formula  system  theory  remark  result
In-Ga-Zn oxide (amorphous, 4:2:3 metal atomic ratio)  Ga atom (bonded to 5 O; 3.76 Å from the defect) at interstitial H (charge -1; as H on metal; nearest metals In at 1.9 Å, In at 1.9 Å, Zn at 3.5 Å, Zn at 3.5 Å and In at 3.6 Å)  DFT (r2SCAN)  such values missed their lab check; a learned potential made the glass; usually not the lowest form at this charge; includes a lasting rearrangement of the glass  ⁷¹Ga quadrupole coupling constant (C_Q) 13.8 MHz; electric field gradient asymmetry parameter 0.77
InGaZnO4 in a low-density amorphous state at 5.24 g/cm³  Ga atom (bonded to 4 O; 3.24 Å from the defect) at interstitial H (charge -1; as a hydroxyl; nearest metals In at 2.6 Å, Zn at 2.6 Å, Ga at 3.0 Å, Ga at 3.0 Å and Ga at 3.1 Å)  HSE06 on r2SCAN geometries  such values missed their lab check; a learned potential made the glass; metals trap two of the electrons, and in HSE06 such forms are almost never as stable as charge +1  ⁷¹Ga quadrupole coupling constant (C_Q) -22.3 MHz
Ga2O3 with an amorphous structure  Ga atom (bonded to 5 O; 3.48 Å from the defect) at an O vacancy (charge +2; the missing O was bonded to 3 Ga; nearest metals Ga at 2.2 Å, Ga at 2.4 Å, Ga at 2.7 Å, Ga at 3.4 Å and Ga at 3.5 Å)  LAK on r2SCAN geometries  such values missed their lab check; a learned potential made the glass  ⁷¹Ga quadrupole coupling constant (C_Q) -10.1 MHz
a-Ga-Zn-O (cation ratio Ga:Zn = 5:1)  Ga atom (bonded to 4 O; 3.48 Å from the defect) at interstitial H (charge -1; as H on metal; nearest metals Ga at 1.5 Å, Ga at 1.8 Å, Ga at 3.0 Å, Ga at 3.1 Å and Ga at 3.2 Å)  LAK on r2SCAN geometries  such values missed their lab check; a learned potential made the glass; usually not the lowest form at this charge  ⁷¹Ga quadrupole coupling constant (C_Q) 14.0 MHz
a-In-Ga-O (cation ratio In:Ga = 1:2)  Ga atom (bonded to 4 O; 3.51 Å from the defect) at interstitial H (charge +1; as a hydroxyl; nearest metals Ga at 2.4 Å, In at 2.5 Å, Ga at 2.6 Å, In at 2.7 Å and Ga at 2.8 Å)  HSE06 on r2SCAN geometries  such values missed their lab check; a learned potential made the glass  ⁷¹Ga quadrupole coupling constant (C_Q) -21.5 MHz
amorphous In-Ga-Zn oxide (In:Ga:Zn = 1:2:1)  Ga atom (neighbours O at 1.83, 1.85 and 1.89 Å; H at 1.61 Å; nearest metal Ga at 2.98 Å; 1.61 Å from the defect) at an O vacancy holding one H (charge +1; as H on metal; the missing O was bonded to 1 In, 2 Ga and 1 Zn; nearest metals Ga at 1.8 Å, In at 2.0 Å, Ga at 2.5 Å, Zn at 2.6 Å and Ga at 3.7 Å)  HSE06 on r2SCAN geometries  such values missed their lab check; a learned potential made the glass  ⁷¹Ga quadrupole coupling constant (C_Q) 16.7 MHz; electric field gradient asymmetry parameter 0.12
amorphous In-Ga-Zn oxide (In:Ga:Zn = 1:3:2)  Ga atom (bonded to 4 O; 2.47 Å from the defect) at an O vacancy holding two H (charge +2; as one H on metal and a hydroxyl; the missing O was bonded to 2 Ga and 1 Zn; nearest metals Ga at 1.7 Å, Zn at 1.9 Å, Ga at 2.5 Å, Ga at 3.1 Å and In at 3.5 Å)  LAK on r2SCAN geometries  such values missed their lab check; a learned potential made the glass  ⁷¹Ga quadrupole coupling constant (C_Q) 24.4 MHz
a-In-Ga-O (cation ratio In:Ga = 3:1)  Ga atom (bonded to 4 O; 2.84 Å from the defect) at interstitial H (charge -1; as H on metal; nearest metals In at 1.8 Å, In at 2.0 Å, Ga at 2.8 Å, In at 3.0 Å and Ga at 3.7 Å)  HSE06 on r2SCAN geometries  such values missed their lab check; a learned potential made the glass; usually not the lowest form at this charge  ⁷¹Ga quadrupole coupling constant (C_Q) 18.2 MHz